Calculated properties

Ca5PdAg4 (space group P4/mmm), (110) surface, 10.2 Å film by r²SCAN → vacuum work function 2.76 eV